DFT results

Mg2CdZnTe4 (space group R3m) | MS0 | ΔHf -0.70 eV per atom